Simulation summary

Compound & Symmetry & Method & Energy relative to the Pna21 order [meV/atom] \\
\hline
CdHgS$_2$ & P2$_1$ & HSE & -0.247 \\